Calculated properties

TaRh2 (space group Cmcm)
functional: SevenNet-l3i5 (machine-learned potential)
volume per atom: 15.4 Å³/atom